Simulation summary

r²SCAN predicts that W2IrCo2Si4 in P3m1 has an E_f of -0.20 eV atom⁻¹.

r²SCAN predicts that V5NiSi2 in P-4m2, no. 115 has an E_f of -0.47 eV atom⁻¹.